crystal, space group, system, theory, remark, formation energy [eV]
CaMnO4Sr, I4mm, "neutral calcium-on-manganese antisite defect (Ca(Mn)), 28-atom cell, from the pure elements", TM, doubtful: it includes the strain energy of another functional's geometry, 3.78
BaPt4In, F-43m, "neutral Ba vacancy, 24-atom cell, from the pure elements", DFT-HSE06, doubtful: it includes the strain energy of another functional's geometry, 2.33
PdPtSi, Pnma, "neutral palladium-on-platinum antisite defect (Pd(Pt)), 24-atom cell, from the pure elements", DFT-PBEsol, -, 0.05
CsHgAlF6, P312, "neutral Cs interstitial, 27-atom cell, from the pure elements", DFT-r2SCAN, -, -2.13
Co2Fe3, I4/mmm, "neutral iron vacancy (V(Fe)) (next to 4 Co and 4 Fe), 25-atom cell, Fe-rich", DFT-PBEsol, -, 1.94
BaLa2Se3, P-3m1, "neutral Ba-on-La antisite, 24-atom cell, from the pure elements", PET-MAD-S 1.6 (machine-learned potential), -, 0.09
Ti4N3, Cmmm, "neutral Ti vacancy (4-fold site), 28-atom cell, N-rich", DFT (LDA), doubtful: it includes the strain energy of another functional's geometry, 0.23
Ti3AlC, Cmcm, "neutral Al vacancy, 30-atom cell, from the pure elements", DFT-PBEsol, -, 2.92
As3Rh6SiSr, P-6m2, "neutral native rhodium interstitial (Rh(i)), 33-atom cell, from the pure elements", DFT-HSE06, doubtful: it includes the strain energy of another functional's geometry, 3.62
C5NbSi4, I-4m2, "neutral carbon vacancy (V(C)) (site 3 of 3), 50-atom cell, from the pure elements", DFT-r2SCAN, -, 0.36
AgAuCu4Sn2, Amm2, "neutral copper-on-gold antisite defect (Cu(Au)), 32-atom cell, from the pure elements", BEEF-vdW, doubtful: it includes the strain energy of another functional's geometry, -0.10
IrAg8, I4/mmm, "neutral Ag vacancy (next to 10 Ag and 2 Ir), 27-atom cell, Ir-rich", DFT-PBEsol, -, 1.51
CrRh7, Fm-3m, "neutral rhodium vacancy (V(Rh)) (next to 2 Cr and 10 Rh), 32-atom cell, Rh-rich", DFT-r2SCAN, -, 1.96
SiTc, P2_13, "neutral silicon vacancy (V(Si)), 32-atom cell, Tc-rich", OFR2, doubtful: it includes the strain energy of another functional's geometry, 2.20
AgAuIn, I4mm, "neutral silver-on-gold antisite defect (Ag(Au)), 27-atom cell, from the pure elements", AM05, doubtful: it includes the strain energy of another functional's geometry, 0.25
Ir5Ge7, I4mm, "neutral Ge vacancy (5-fold site), 36-atom cell, Ge-rich", rev-vdW-DF2, doubtful: it includes the strain energy of another functional's geometry, 2.41
N6NbTa2V3, P-6, "neutral nitrogen vacancy (Vac(N)), 36-atom cell, from the pure elements", TM, doubtful: it includes the strain energy of another functional's geometry, 3.37
Ba2CePtO6, Fm-3m, "neutral Ce vacancy, 40-atom cell, from the pure elements", DFT-r2SCAN, -, 12.70
SeTe5Zn6, Cm, "neutral zinc vacancy (V(Zn)) (site 3 of 6), 36-atom cell, from the pure elements", DFT (LDA), doubtful: it includes the strain energy of another functional's geometry, 2.42
HfN6Ti3Zr2, P2/m, "neutral titanium vacancy (V(Ti)) (site 1 of 2), 24-atom cell, from the pure elements", SevenNet-0 (machine-learned potential), -, 2.98
Au3Cr, I4/mmm, "neutral chromium vacancy (V(Cr)), 32-atom cell, Au-rich", MACE-MPA-0 (machine-learned potential), -, 0.45
Br4Cs2I2Sn, I4/mmm, "neutral tin vacancy (V(Sn)), 36-atom cell, from the pure elements", DFT (LDA), doubtful: it includes the strain energy of another functional's geometry, 3.31
YAu2Ga2, I4/mmm, "neutral Y-on-Ga antisite, 25-atom cell, from the pure elements", SevenNet-l3i5 (machine-learned potential), -, -0.10
Hf2MoN3, P-6m2, "neutral native nitrogen interstitial (N(i)), 48-atom cell, from the pure elements", SG4, doubtful: it includes the strain energy of another functional's geometry, 1.53
CaIrLaSr2, P4/mmm, "neutral iridium vacancy (V(Ir)), 30-atom cell, from the pure elements", DFT-HSE06, doubtful: it includes the strain energy of another functional's geometry, 1.01
Ti2Ir3Rh3, P-6m2, "neutral Rh vacancy, 24-atom cell, from the pure elements", DFT-r2SCAN, -, 2.38
Mo11W, Immm, "neutral molybdenum vacancy (V(Mo)) (site 2 of 5), 24-atom cell, W-rich", DFT-HSE06, doubtful: it includes the strain energy of another functional's geometry, 3.98
CdPb5S3Se3, Pmm2, "neutral lead vacancy (V(Pb)) (site 4 of 5), 24-atom cell, from the pure elements", DFT (LDA), doubtful: it includes the strain energy of another functional's geometry, 2.47
BaLaNO, R3m, "neutral lithium in an interstitial position (Li(i)), 28-atom cell, from the pure elements", DFT-PBEsol, -, 0.82
Ge2Si, C2, "neutral germanium vacancy (V(Ge)) (site 4 of 4), 24-atom cell, Si-rich", WC, doubtful: it includes the strain energy of another functional's geometry, 2.62
Al2As5GaIn2, Imm2, "neutral lithium in an interstitial position (Li(i)), 30-atom cell, from the pure elements", MACE-MPA-0+D3(BJ) (machine-learned potential), -, -0.41
B2FeMn2, P4/mbm, "neutral boron vacancy (V(B)), 40-atom cell, from the pure elements", PET-OMat-S (machine-learned potential), -, 1.62